Computed values

GGA-PBE predicts that Sr2AlNbO6 (strontium aluminum niobate) (space group No. 123) has a computed direct band gap of 1.027 eV. HSE06 gives Rb2IBr (space group P4/mmm) a computed direct band gap of 4.450 eV. r²SCAN predicts that FeKSe2 (space group No. 15) (-1% (001) biaxial strain) has a computed direct band gap of 1.246 eV. GGA-PBE gives ordered Cd0.5Zn0.5O (space group No. 115) (cell parameters taken from MgZnO2) (remark: doubtful: the gap is so narrow that the bands may be crossed or inverted) a computed direct band gap of 0.056 eV. GGA-PBEsol gives HfSiO4 (hafnium silicate) (space group No. 115) a computed direct band gap of 2.325 eV. PBE+D4 gives ordered Mg0.75Zn0.25O (space group No. 156) (+3% (11-20) biaxial strain) a computed direct band gap of 1.997 eV. r²SCAN gives ordered Sc0.6Al0.2Ga0.2N (space group No. 44) (+2.25% (010) biaxial strain) a computed direct band gap of 1.453 eV. HSE06@PBE predicts that ordered In0.5Al0.5N (space group No. 122) (+1.2% (001) biaxial strain) has a computed direct band gap of 2.393 eV. As measured, In0.5Al0.5N (alloy, wurtzite, P63mc) has an optical gap of 2.56 eV (film, sputtered on sapphire, degenerate n-type 10^20-10^21 cm-3, Burstein-Moss shifted). GGA-PBEsol gives AsClFe (space group No. 31) (under 5 GPa) a computed direct band gap of 0.448 eV. HSE06@PBE gives Sn3N4 (tin nitride) (space group No. 173) a computed direct band gap of 1.315 eV. When Sn3N4 (γ, spinel, Fd-3m) is measured, the band gap is 1.55 eV. GW (G0W0@PBEsol) predicts that NaPO3 (space group R3m) has a computed direct band gap of 6.174 eV. GGA-PBE predicts that ordered In0.5Sc0.5N (space group No. 156) has a computed direct band gap of 1.504 eV.